Simulation summary

Ir1 Li1 S2 (P-3m1)
functional: DFT (LDA)
Debye temperature from elastic constants: 346.8 K

Ta6 Te1 (C2/c)
functional: SevenNet-l3i5 (machine-learned potential)
compression modulus: 151 GPa

Co1 Fe5 Ge1 Mn1 (Pm)
functional: hybrid DFT (HSE06)
magnetic moment: 2.35 μ_B/atom

S1 Sb4 Se1 (P-3m1)
functional: r2SCAN+rVV10
density ρ: 6.021 g/cm³
mean nearest-neighbour (NN) spacing: 2.839 angstrom
a: 4.086 angstrom
lattice parameter c: 22.82 angstrom
mean distance between the Sb site and its first-shell neighbors: 2.973 angstrom

Ba2NiP2 (I4/mmm)
functional: DFT (r2SCAN)
remark: doubtful: the average over energy may be far from the value at the Fermi level itself, and can even change the other way
density of states within about 0.2 eV of the Fermi energy: 0.245 states/eV per atom

Cu1 Fe3 Pt4 (P4/mmm)
functional: MVS
magnetic moment: 1.36 μ_B/atom

Ga1 N3 Sc1 Y1 (Imm2), at a pressure of 10 GPa
functional: GW (G0W0@PBE)
calculated minimum direct band gap: 2.356 eV

C12H8AuN5O3 (C2, monoclinic), +1.5% equibiaxial strain in (001), other strain components zero
functional: PET-OMat-S+D3(BJ) (machine-learned potential)
strain energy per atom: 0.731 meV atom⁻¹
direction-averaged in-plane stress σ<sub>ip</sub> (positive for tension): 0.642 GPa

Ba2 O3 Zn1 (P-3m1)
functional: DFT (r2SCAN)
ΔE<sub>f</sub>: -2.05 eV per atom

Al1 Pt2 Sc1 (Fm-3m)
functional: GW (G0W0@PBEsol)
calculated E<sub>g</sub>: 0.00 eV

Bi1 Cs1 Sr1 (P4/nmm)
functional: hybrid DFT (HSE06)
calculated minimum direct band gap: 1.399 eV
direction-averaged hole mass m<sub>h</sub> (harmonic mean): 1.022 m_0
median of the energy distribution of optical transitions: 3.653 eV

Ge1 Ni2 Si1 (P2<sub>1</sub>/m), (001)-plane biaxial strain: +1%
functional: DFT (r2SCAN)
maximum first-shell bond length around silicon: 2.414 angstrom
ε<sub>zz</sub> (z normal to the (001) plane): -0.953 %

orthorhombic bismuth trisulfide, (100)-plane biaxial strain: -1.5%
functional: r2SCAN+D3(BJ)
calculated minimum direct band gap: 1.662 eV
measured: Bi2S3 (Pnma): smallest direct gap 1.7 eV (electrodeposited film)

GeSi4C (Imm2)
functional: PET-OMat-S (machine-learned potential)
Debye temperature from elastic constants: 602.8 K

B1 Pt6 Ti2 (Fm-3m)
functional: PBEsol+DMFT
largest screened d-shell local moment in the paramagnetic phase: 0.639 μ_B
maximum equal-time d-shell moment: 1.658 μ_B
m*/m<sub>band</sub>: 1.283

RuPt3Al4 (P4/mmm)
functional: DFT (LDA)
ΔE<sub>f</sub>: -0.94 eV per atom